DFT results

We ran RPBE//rev-vdW-DF2 on SiH2Br2 adsorbed on the Si-terminated C54 TiSi2(111) surface (remark: the same calculation in rev-vdW-DF2 missed its lab check; some starts fell apart, so it may be short-lived) and found that its E_ads (negative if bound) is 0.31 eV and its formation energy referenced to gas-phase HBr, SiH4 and H2 is -1.07 eV.

We ran rev-vdW-DF2 on Si-terminated ZrSi2(021) with one Zr atom 4.3 Å below the surface replaced by O (axes c < a < b, O relaxes off the site) and found that its O height above the topmost atoms of the clean surface is -2.92 Å, its O offset from the lattice site is 1.91 Å, its closest oxygen–silicon contact distance is 1.74 Å, its closest oxygen–zirconium contact distance is 2.16 Å, its Bader charge of the oxygen atom is -1.59 e and its largest shift in a host atom's position is 0.37 Å.

We ran PBEsol ΔSCF on r2SCAN+rVV10 geometries on a Si atom (in SiH3; bonded to 3 H, and to O of the surface) of the adsorbed product of the step O-H* + Si2H6 → O-SiH3* + SiH4 on hydroxylated α-Al2O3(0001), with 15.3 bridging OH per nm² (coverage 0.73 per nm²) (remark: its lab check passed, but had no case like this; the product may have lower forms) and found that its Si 2p3/2 BE (vs. E_vac of the adsorbate-free surface, one-point calibration to experiment) is 105.50 eV.

We ran r2SCAN+rVV10//rev-vdW-DF2 on Mo((CH3)3CN) adsorbed on Si-terminated Mo3Si(110) (remark: the same calculation in rev-vdW-DF2 missed its lab check) and found that its formation energy w.r.t. Mo(s) + CH4(g) + NH3(g) + H2(g) is 2.90 eV.

We ran r2SCAN+rVV10 on rutile TiO2 with 2 Ga for Ti and 1 O vacancy in 8 formula units (lowest arrangement found, (001) film at +2% biaxial strain, space group P1) (remark: not checked against measurements) and found that its O character of the VBM is 0.97, its titanium character of the conduction-band-edge states is 0.88, its oxygen character of the conduction-band-edge states is 0.07 and its gallium character of the conduction-band-edge states is 0.06.

We ran LDA on polar orthorhombic ZrO2 (space group 29) with cation-site Ca at 3.12% and compensating O vacancies on 1.56% of the O sublattice (Zr31CaO63 SQS (one configuration), (111) film strained biaxially by +2%, collective polarization reversal with role reversal of polar and spacer layers) (remark: not checked against measurements) and found that its transition-state energy for polarization switching, relative to the initial polar state is 26.9 meV per formula unit, its energy of the switched state relative to the initial state, with the dopant sites unchanged is 13.2 meV per formula unit and its half the switched polarization along c is 46.7 μC/cm².

When the Cl dopant at the O site of amorphous Ga-Zn-O with cation ratio Ga:Zn = 1:5 (charge +1, as a chloride ion, with Cl bonded to Zn at 2.23 Å, Zn at 2.48 Å, Zn at 2.74 Å, Zn at 2.76 Å, Zn at 2.80 Å) is calculated with r2SCAN (remark: a learned potential made the glass), the highest harmonic wavenumber of the defect with the host atoms frozen is 283 1/cm and the Bader charge q_Bader of that Cl is -0.65 e.

We ran rev-vdW-DF2//r2SCAN+rVV10 on bis(ethylcyclopentadienyl)ruthenium adsorbed on a full inhibitor layer of bis(dimethylamino)dimethylsilane (bound by SiMe2(NMe2)2 → SiC6H17N2* + ½ H2; 0.7 per nm²) on clean (0001) facet of Co (cell footprint 1.47 nm²) (remark: not checked against measurements; the inhibitors move aside, over an unknown barrier) and found that its adsorption energy for molecular (undissociated) adsorption, negative if favorable is -0.56 eV.

When an ordered monolayer of the phosphonic acid C12H24F3O3P (R-PO(OH)2 → RPO3H* + H*, R = 12,12,12-trifluorododecyl, H* on a surface anion) on clean Cu2O(111) (2.15 molecules per square nanometre, with 2 in the computational cell) is calculated with rev-vdW-DF2 (remark: a non-stoichiometric surface may be more stable; a proton has passed between the heads, so the equation gives their average form; includes a rearrangement of the surface), the number of gauche defects in the tails is 0 per cell, the average number of molecule–surface bonds is 2 per molecule and the avg. bond length, adsorbate O to substrate Cu is 1.94 Å.

When the transition state of the gas-phase reaction CH3C(O)OH + Si(OH)(OSiH3)3 → H2O + Si(OSiH3)3(OC(O)(CH3)) (singlet path; second reactant: a molecular model of a lone silanol; surface modeled: silica) is calculated with ωB97X-D3(BJ), the incipient Si–O bond distance is 1.82 Å and the BO_Mayer(Si–O) of the forming bond is 0.76.

We ran r2SCAN+rVV10 on the reaction Hf(NMe2)4 → C8H23HfN4* + H* (by C-H scission; Hf(NMe2)4 = tetrakis(dimethylamido)hafnium) at a full inhibitor layer of hexamethyldisilazane (bound by SiMe3(NHSiMe3) → Si2C6H18N* + ½ H2; 2.0 per nm²), less one molecule per cell, on bare W(110) (1.48 nm² cell) (remark: other bonds change too) and found that its length of the reacting C–H bond in the transition-state structure is 1.46 Å, its length of the reacting H–W bond in the transition-state structure is 1.84 Å and its length of the reacting C–W bond in the transition-state structure is 2.50 Å.

We ran r2SCAN+rVV10 on tetrakis(dimethylamido)hafnium adsorbed on a full inhibitor layer of pyrrole (bound by pyrrole + OH* → C4H4N* + H2O; 3.3 per nm²) on amorphous HfO2 with 6.7×10¹⁴ OH/cm² (cell footprint 1.19 nm²) (remark: one patch of a glass that a learned potential made) and found that its smallest separation between an H atom of the molecule and an C atom of an inhibitor is 2.44 Å, its height of the precursor's Hf relative to the undisturbed layer's topmost non-H atom is 0.8 Å and its Bader charge of the adsorbate is 0.00 e.

We ran optB86b-vdW on an R-type MoS2 homobilayer with AbA BcB stacking (P = 2 GPa along the layer normal, ABC notation starting at the bottom, uppercase for anion sites) (remark: not checked against measurements; sensitive to the choice of valence shells) and found that its perpendicular distance between facing atomic planes of neighbouring layers is 2.835 Å.

When the homogeneous gas reaction WOF4 + N2H4 → W(NH2NH)(OH)F4 (addition route) is calculated with ωB97M-V//ωB97X-D3(BJ) (remark: not checked against measurements), the Δ‡H at 298 K (singlet PES, referenced to separated reactants) is 41.0 kJ mol⁻¹.

We ran HSE06 on Ta on Si's site in alpha-Si3N4 (P31c) (on the 6c site with 4 N neighbours at a mean 1.74 Å) (remark: the carriers may be the host's own; a charge may not be stable; this method missed its lab check) and found that its lower limit of the stable charge states is -4 e.

We ran LAK on r2SCAN geometries on the 24 Zn atoms in underdense amorphous InGaZnO4 of density 4.75 g/cm³ (sample 8, generated by quenching, no defect introduced) (remark: such values missed their lab check; a learned potential made the glass) and found that its ⁶⁷Zn C_Q magnitude averaged over all sites is 32.6 MHz, its average magnitude of C_Q(⁶⁷Zn) for the 5 Zn atoms bonded to 3 O is 50.5 MHz and its average magnitude of C_Q(⁶⁷Zn) for the 17 Zn atoms bonded to 4 O is 27.9 MHz.

When MoOF3 adsorbed on the Mo(321) surface is calculated with rev-vdW-DF2, the shortest Mo(adsorbate)–Mo(surface) bond length is 2.54 Å, the minimum bond length from adsorbed-species fluorine to surface molybdenum is 2.09 Å, the minimum bond length from adsorbed-species oxygen to surface molybdenum is 2.05 Å, the r_max(Mo–F), adsorbate-internal bonds is 2.15 Å and the Mo–O bond distance in the adsorbate is 2.08 Å.

When an N atom (in Cl4H2NSi2; bonded to 2 H and Si; accepting an H bond from O, donating an H bond to O) of the adsorbed product of the step O-Si(SiCl3)Cl2* + NH3 → O-Si(SiCl3)Cl(NH2)* + HCl (earlier: Si2Cl6 binds at O-H and loses Cl as HCl; SiCl3 = trichlorosilyl) on α-cristobalite SiO2(101) with 4.9 single silanols per nm² (coverage 0.61 per nm²) is calculated with r2SCAN ΔSCF on r2SCAN+rVV10 geometries (remark: its lab check passed, but had no case like this; the product may have lower forms), the N 1s BE (vs. E_vac of the adsorbate-free surface, one-point calibration to experiment) is 404.92 eV.

We ran ωB97X-D3(BJ) on gaseous PdO2⁻ (doublet, anion of: palladium dioxide) (remark: a ground state's spin is unsure) and found that its shortest Pd–O bond length (central atom to ligand) is 1.791 Å, its max. central atom-ligand distance d(Pd-O) is 1.856 Å and its O–Pd–O interatomic angle is 180 degrees.

We ran r2SCAN+rVV10//rev-vdW-DF2 on CpH adsorbed on Ni/Si-terminated NiSi(010) (axes b < a < c) (remark: the same calculation in rev-vdW-DF2 missed its lab check on binding energies) and found that its harmonic ΔG_ads at 200 °C, 10 Pa is -1.27 eV, its harmonic ΔG_ads at 300 °C, 10 Pa is -0.98 eV and its harmonic ΔG_ads at 400 °C, 10 Pa is -0.69 eV.

We ran r2SCAN on polar orthorhombic (Pca21) ZrO2 with Gd on 6.25% of the cation sites and compensating vacancies on 1.56% of the O sites ((001) film at +1% biaxial strain, one quasi-random Zr30Gd2O63 cell, single domain, axis 1 the long one and 3 along the polarization as counted from fluorite) (remark: not checked against measurements) and found that its second-order elastic constant C11 is 291 GPa, its second-order elastic constant C22 is 362 GPa, its second-order elastic constant C33 is 365 GPa, its second-order elastic constant C23 is 121 GPa, its second-order elastic constant C13 is 93 GPa and its second-order elastic constant C12 is 105 GPa.

When a single Cu adatom on Ge(100)-(2×1), with one H on each dimer atom is calculated with transition-state theory on HSE06//r2SCAN+rVV10 with r2SCAN+rVV10's prefactor (remark: the same calculation in r2SCAN+rVV10 missed its lab check on barriers; the adatom is metastable, as it's lower once it enters or rearranges the surface; the prefactor is assumed, and may be tenfold off; only a scale, as the barrier is under 3 kT), the per-path rate constant for hopping in the lowest-barrier direction at 25 °C is 1e+11 s⁻¹, the per-path rate constant for hopping in the lowest-barrier direction at 100 °C is 1.8e+11 s⁻¹, the per-path rate constant for hopping in the lowest-barrier direction at 250 °C is 3.5e+11 s⁻¹ and the per-path rate constant for hopping in the lowest-barrier direction at 400 °C is 5e+11 s⁻¹.

When the reaction Sr* + 2 F* → Sr vacancy + SrF2(g) at a top Sr atom (originally bonded to 7 F) on SrF2(111) (1.29 nm² cell) is calculated with r2SCAN+rVV10 (remark: not checked against measurements), the E_des(etch product) is 6.80 eV.

When polar orthorhombic Hf0.5Zr0.5O2 (space group 29) with cation-site Yb at 18.8% and compensating O vacancies on 4.69% of the O sublattice (no applied stress, random alloy modelled by one Hf13Zr13Yb6O61 SQS, single-domain, axis convention: 1 the longest axis, 3 parallel to P on the fluorite-referenced branch) is calculated with r2SCAN+rVV10 (remark: the polar phase is strongly distorted), the clamped-ion piezoelectric coefficient e33 is 0.41 C/m², the internal-strain term of e33 is -0.88 C/m² and the clamped-ion C33 is 426 GPa.

We ran r2SCAN on slip on (001) with slip vector [010] in tetragonal TaP (I41md) (d = 1.90 Å between the atomic planes on either side of the cut) (remark: not checked against measurements) and found that its unstable stacking-fault energy, relaxed only along the normal is 2656 mJ/m², its normalized displacement at the GSFE curve maximum, with atoms relaxed only normal to the fault plane is 0.5 and its maximum restoring stress, relaxation along the plane normal only is 25.76 GPa.

When polar orthorhombic HfO2 containing Si on 6.25% of cation sites and uncompensated V_O on 1.56% of O sites (cell relaxed to zero stress, single Hf30Si2O63 SQS, all units switched together through Pbcm, oxygen penetrating the cation planes) is calculated with LDA (remark: the same calculation in r2SCAN+rVV10 missed its lab check; real films switch at far lower fields), the intrinsic coercive field from the maximum slope of the switching path, forward is 23.5 MV/cm and the theoretical intrinsic coercivity from the steepest slope of the polarization-reversal path, backward is 18.7 MV/cm.

We ran r2SCAN on a Ga atom (bonded to 4 O; 2.98 Å from the defect) at interstitial H (charge +1; as a hydroxyl; nearest metals Ga at 2.4 Å, In at 2.7 Å, Ga at 3.0 Å, Ga at 3.0 Å and In at 3.1 Å) in a-InGaO (In:Ga = 1:1) (remark: not checked against measurements; a learned potential made the glass; without the cell's charged background, about 0.2 eV higher per unit of positive charge; with the core hole its sign may differ) and found that its initial-state gallium 1s core-electron binding energy minus its mean value in the film without defects is 0.27 eV and its defect-induced initial-state shift in the Ga 1s binding energy of the same atom is 0.03 eV.

When a 3C-SiC crystal (F-43m) with 1.8×10²¹ phosphorus atoms per cubic centimeter incorporated on 3.7% of its carbon sites (regularly spaced neutral dopants, constrained to the pristine r2SCAN cell, no SO coupling) is calculated with r2SCAN (remark: not checked against measurements), the Fermi level referenced to the CBM in the charged, jellium-compensated undoped cell with as many conduction electrons is 0.712 eV.

We ran rev-vdW-DF2 on Sn on S's site in free-standing monolayer 1T-HfS2 (remark: depends on the cell's size; such values missed their lab check) and found that its donor level (+/0) above Ev is 1.02 eV, its donor level (+/0) below Ec is 0.20 eV and its (+1/0) transition level referenced to vacuum is -5.50 eV.

We ran CCSD(T)//PBE0-D3(BJ) on the gas-phase reaction Ag(OEt) → Ag(OH) + C2H4 (remark: not checked against measurements) and found that its heat of reaction at 298 K (ΔH, negative if exothermic) is 52.1 kJ mol⁻¹.

We ran CCSD(T)//ωB97X-D3(BJ) on the gas-phase dipolar dissociation e⁻ + FeCl2(CO) → FeCl2⁻ + CO⁺ + e⁻ (remark: not checked against measurements) and found that its thermochemical threshold Eth(0 K) is 12.56 eV.

When a surface Ru atom (bonded to 9 Ru, and to Ga and Cl of the adsorbate; 0.1 Å above the adsorbate-free surface's top heavy atom; one of 3 alike) beside intact adsorbed GaCl3 on uncovered (0001) face of ruthenium (coverage = 0.99/nm2) is calculated with r2SCAN on r2SCAN+rVV10 geometries (remark: at best metastable, as a reacted form is lower), the atoms-in-molecules (AIM) charge on Ru in the ground state is -0.01 e and the Q_Bader of Ru (final state, incl. core-hole charge) is -0.28 e.